Simulation summary

Rb2KCoH6 (Fm-3m), Sr_{Rb} defect, site fraction 1/8
functional: DFT (r2SCAN)
cell parameter a: 8.304 Å
⟨d⟩ from the doped site to its 12 NNs: 2.784 Å
change in average atomic volume: -1.978 %

NiCu(001) surface (C2/m), 17.0 Å thick
functional: PET-OMat-S (machine-learned potential)
surface energy: 1.96 J/m2

Au4Al3 (I4/mmm)
functional: hybrid DFT (HSE06)
remark: doubtful: it includes the strain energy of another functional's geometry
ΔHf: -0.38 eV per atom

Ag2SnTe3 (Cmc2_1)
functional: DFT (r2SCAN)
calculated minimum direct band gap: 0.238 eV

CaZrNi2Sb2(11-20) surface (R3m), 8.7 Å thick
functional: SevenNet-l3i5 (machine-learned potential)
surface energy: 1.00 J/m2

Pd2Au (I4/mmm), Zr substituting for Au, 1 in 9
functional: r2SCAN+SOC
remark: doubtful: it includes the strain energy of another functional's geometry
energy of substitution: -3.62 eV

Zr4SiC2 (Cmcm)
functional: DFT (r2SCAN)
ΔHf: -0.93 eV per atom

Hf2Ni4ZnGa, (10-10) thin film, thickness ~10 Å, Pd replacing the outermost Ni atoms
functional: DFT (r2SCAN)
work function φ: 3.90 eV

AsSe2, V_{Se} (q = 0) defect (next to 1 As) in a sheet, 30-atom host supercell
functional: hybrid DFT (HSE06)
calculated largest spacing between adjacent energy levels near the Fermi level: 1.662 eV
calculated energy gap between occupied and unoccupied states: 1.662 eV

TaRu3 (P6_3/mmc), Ta_{Ru} (q = 0) defect, 24-atom host supercell
functional: DFT (r2SCAN)
mean outward displacement of first-shell atoms from the defect site: 0.044 Å
greatest distance moved by any host atom: 0.204 Å

TiTaZnC (R3m)
functional: DFT (r2SCAN)
ΔHf: -0.55 eV per atom

AuGeAs2 (I-42d)
functional: BLYP
electronic density of states near the Fermi level (within about 0.4 eV): 0.412 states/eV per atom

MgHgS2 (Pna21), (100) surface, 7.1 Å film
functional: DFT (PBEsol)
surface energy: 0.37 J/m2

MgIr2Zn6(11-20) surface (R-3m), 14.6 Å thick
functional: DFT (PBEsol)
electronic density of states near the Fermi level (within about 0.2 eV): 0.331 states/eV per atom

MgSc2Br6 (C2/m)
functional: DFT (r2SCAN)
calculated band gap: 0.00 eV

Mg2PdNi (P4/mmm), Co_{Ni} defect, Co doping level: 12.5%
functional: DFT (r2SCAN)
electronic density of states near the Fermi level (within about 0.4 eV): 0.399 states/eV per atom